First-principles data

With MS2, we obtain for LiCu₂Ge (lithium copper germanide) (space group Fm-3m, no. 225) a density of states within about 0.2 eV of the Fermi level of 0.226 states/eV per atom and a mean Fermi velocity of 11.01 10⁵ m/s. With LDA, we obtain for MoWC2 (space group P-3m1) a density of states within about 0.2 eV of the Fermi level of 0.326 states/eV per atom. With LDA, we obtain for Hf2Ga (space group I4/mcm) a density of states within about 0.2 eV of the Fermi level of 0.899 states/eV per atom. With LAK, we obtain for SrZn₂Sb₂ (strontium zinc antimonide) (space group P-3m1, no. 164) (+4.5% (0001) biaxial strain) (remark: doubtful) a density of states within about 0.2 eV of the Fermi level of 0.043 states/eV per atom. Calculations on AgCuSb₂ (silver copper antimonide) (space group P-3m1, no. 164) with PBEsol yield a density of states within about 0.2 eV of the Fermi level of 0.427 states/eV per atom, a mean Fermi velocity of 7.690 10⁵ m/s, a Drude plasma energy (mean over directions) of 7.093 eV, a Drude plasma energy (in the basal plane) of 7.328 eV, a Drude plasma energy (along c) of 6.600 eV and a resistivity times mean free path, ρλ (mean over directions) of 9.846 10⁻¹⁶ Ω m². Calculations on TaHfWC₃ (tantalum hafnium tungsten carbide) (space group I4mm, no. 107) (in the unit cell of TaNbWC₃) with MS2 yield a density of states within about 0.2 eV of the Fermi level of 0.308 states/eV per atom. With r2SCAN, we obtain for D022 titanium trialuminide (+1.5% (001) biaxial strain) a density of states within about 0.2 eV of the Fermi level of 0.444 states/eV per atom, a mean Fermi velocity of 4.647 10⁵ m/s, a Drude plasma energy (mean over directions) of 4.288 eV, a Drude plasma energy (in the basal plane) of 4.389 eV, a Drude plasma energy (along c) of 4.077 eV and a resistivity times mean free path, ρλ (mean over directions) of 14.26 10⁻¹⁶ Ω m². With LAK, we obtain for SrCu₂As₂ (strontium copper arsenide) (space group I4/mmm, no. 139) a density of states within about 0.2 eV of the Fermi level of 0.331 states/eV per atom.